{"compound": "trigonal Ba2SrSn3O9", "space_group": "P-3m1, #164", "method": "DFT-LDA", "conduction-band effective mass [mₑ]": 0.19}
{"compound": "I-copper tungsten sulfide", "space_group": "I-42m, #121", "method": "PBE+D3(BJ)", "conduction-band effective mass [mₑ]": 1.21}
{"compound": "monoclinic Sn2GeSi3N8", "space_group": "Pm, #6", "method": "GGA-PBE", "conduction-band effective mass [mₑ]": 0.32}
{"compound": "orthorhombic Ga2Al2Sb3As", "space_group": "Fmm2, #42", "method": "GGA-PBEsol", "remark": "doubtful: the gap is so narrow that the bands may be inverted", "conduction-band effective mass [mₑ]": 0.11}
{"compound": "FeC2N2Te2", "space_group": "C2/m", "system": "sheet, 1 layer", "method": "rev-vdW-DF2", "remark": "doubtful", "conduction-band effective mass [mₑ]": 0.69}
{"compound": "monoclinic In5GaSe6", "space_group": "Cm, #8", "method": "DFT-LDA", "remark": "doubtful: the gap is so narrow that the bands may be inverted", "conduction-band effective mass [mₑ]": 0.06}
{"compound": "monoclinic ZrBr4 (zirconium(IV) bromide)", "space_group": "P2/c, #13", "method": "TPSS", "remark": "doubtful", "conduction-band effective mass [mₑ]": 2.77}
{"compound": "orthorhombic Zn5S2Se2Te", "space_group": "Imm2, #44", "method": "GGA-PBEsol", "conduction-band effective mass [mₑ]": 0.11}
{"compound": "orthorhombic InGa2Al2P5", "space_group": "Imm2, #44", "method": "DFT-LDA", "conduction-band effective mass [mₑ]": 0.34}
{"compound": "molybdic anhydride-II", "space_group": "P2_1/m, #11", "system": "two-dimensional crystal, 2 layers thick", "method": "SCAN", "conduction-band effective mass [mₑ]": 0.61}
{"compound": "rhombohedral YAlO3 (yttrium monoaluminate)", "space_group": "R32, #155", "method": "GGA-PBEsol", "conduction-band effective mass [mₑ]": 0.48}
{"compound": "monoclinic Be2Zn3SeSTe3", "space_group": "Pm, #6", "method": "GGA-PBE", "conduction-band effective mass [mₑ]": 0.15}